Simulation summary

monoclinic ordered Cd0.2Zn0.8S0.8Te0.1Se0.1 (Pm) | DFT-PBE | average electron effective mass 0.14 m0
MoSe2, two-dimensional structure, +0.75% biaxial strain in its plane | HSE06@PBE | ionization potential (IP) 5.5 eV